formula & space group & method & net moment [μB per atom] \\
\hline
orthorhombic VPt$_{2}$Al$_{3}$ & No. 19 & r2SCAN & 0.00 \\
triclinic Ni$_{13}$Pt$_{2}$ & No. 2 & r2SCAN & 0.70 \\
RbZnSb & P63/mmc & r²SCAN+rVV10 & 0.00 \\
monoclinic Ni$_{9}$Cu$_{3}$Ge$_{10}$Si$_{2}$ & No. 6 & PBEsol & 0.00 \\